Computed values

Crystal & Case & Theory & Remark & ⟨σ_ion v⟩ for Maxwellian electrons at kT_e = 2 eV [m³/s] & ⟨σ_ion v⟩ for Maxwellian electrons at kT_e = 3 eV [m³/s] & ⟨σ_ion v⟩ for Maxwellian electrons at kT_e = 5 eV [m³/s] & ⟨σ_ion v⟩ for Maxwellian electrons at kT_e = 10 eV [m³/s] \\
\hline
gaseous InH3(OH2) & name: aquatrihydridoindium & binary-encounter-Bethe (BEB) theory on G0W0 levels//ωB97X-D3(BJ) & not checked against measurements & 2.9e-16 & 2.2e-15 & 1.3e-14 & 6.1e-14 \\
gaseous ScCl3(PMe3) & name: trichloro(trimethylphosphine)scandium & binary-encounter-Bethe (BEB) theory on G0W0 levels//ωB97X-D3(BJ) & not checked against measurements & 5.9e-16 & 5.4e-15 & 3.7e-14 & 1.9e-13 \\